Simulation summary

When Cs2Zn3GeAs4 (space group C222) is calculated with r²SCAN+rVV10, the electrons per atom (filled shells, Ge 4p) is 2.5, the electrons per atom (filled shells, As 4s) is 1.8, the band centre from the Fermi level (filled shells, As 4s) is -10.37 eV, the electrons per atom (filled shells, As 4p) is 4.3 and the band centre from the Fermi level (filled shells, As 4p) is -2.43 eV.